Computed values

formula & space group & theory & optimally tuned αSR [%] & spatial spread of the Wannier orbital on which the hybrid functional is tuned [Å²] \\
\hline
zincblende Ge0.5Si0.5 & - & an optimally tuned hybrid (PBE-based) & 22.3 & 4.33 \\
Mg2Al2Te2Se3 & No. 164 & an optimally tuned hybrid (PBE-based) & 36.6 & 2.51 \\
zircon-type LuVO4 & I41/amd & an optimally tuned hybrid (PBE-based) & 23.1 & 1.10 \\
Cd3PI3 & Pm & an optimally tuned hybrid (PBE-based) & 24.0 & 3.81 \\
ZnAs2 & No. 14 & an optimally tuned hybrid (PBE-based) & 25.5 & 3.66 \\
monoclinic Cu2SiS3 & No. 9 & an optimally tuned hybrid (PBE-based) & 25.3 & 3.09 \\
ordered In0.75Ga0.25P & No. 121 & an optimally tuned hybrid (PBE-based) & 22.0 & 3.78 \\
TlCaZrF7 & No. 63 & an optimally tuned hybrid (PBE-based) & 66.6 & 1.86 \\
InGa2AlO6 & Pna21 & an optimally tuned hybrid (PBE-based) & 28.8 & 0.99 \\
stannite CuZn2InS4 & - & an optimally tuned hybrid (PBE-based) & 26.5 & 0.67 \\
LuZnGaO4 & No. 160 & an optimally tuned hybrid (PBE-based) & 28.7 & 1.12 \\
K2CuNbS4 & No. 70 & an optimally tuned hybrid (PBE-based) & 27.0 & 2.21 \\
PbSb2O6-type SrSb2O6 & - & an optimally tuned hybrid (PBE-based) & 26.4 & 0.91 \\
tetragonal ZrOS & P4/nmm & an optimally tuned hybrid (PBE-based) & 22.2 & 2.45 \\
Cu2CdSiTe2S2 & No. 5 & an optimally tuned hybrid (PBE-based) & 26.7 & 0.74 \\
InBrF2 & No. 12 & an optimally tuned hybrid (PBE-based) & 42.8 & 1.61 \\
Hf3GeO8 & No. 121 & an optimally tuned hybrid (PBE-based) & 26.5 & 1.14 \\
Li2PbSiS4 & No. 121 & an optimally tuned hybrid (PBE-based) & 29.1 & 3.57 \\
CuZnScTe3 & No. 12 & an optimally tuned hybrid (PBE-based) & 32.7 & 3.28 \\
MgBe2Se3 & No. 9 & an optimally tuned hybrid (PBE-based) & 41.5 & 2.15 \\
Cu2MgSiS4 & I-42m & an optimally tuned hybrid (PBE-based) & 25.0 & 3.64 \\
Hf2SeS5 & Pm & an optimally tuned hybrid (PBE-based) & 26.0 & 2.32 \\
Ba3Sc2O5Br2 & No. 139 & an optimally tuned hybrid (PBE-based) & 24.0 & 1.63 \\
Ag2ZnSiO4 & Pc & an optimally tuned hybrid (PBE-based) & 42.4 & 0.72 \\